Calculated properties

* Ce3Ni13B2 in P6/mmm, No. 191: DFT (r2SCAN) magnetic moment 0.01 μB/atom
* SrGeO4H2 in I-42d, No. 122: r2SCAN shifted to the HSE06 gap direct absorption edge (α = 1 μm⁻¹) 6.26 eV, calculated optical absorption onset relative to E_g 0.09 eV, direct absorption edge (α = 10 μm⁻¹) 6.86 eV, α_direct at λ = 589 nm 0.00 per μm, limiting efficiency of a 0.5-micrometre-thick solar cell based on the direct absorption spectrum 0.0 %